First-principles data

Crystal  Space group  Theory  Result
monoclinic Mg<sub>3</sub>Si<sub>2</sub>As<sub>4</sub>  #15  r2SCAN meta-GGA  bulk modulus 58 GPa
rhombohedral Na<sub>7</sub>PaO<sub>6</sub>  #146  r2SCAN meta-GGA  energy of formation -2.12 eV per atom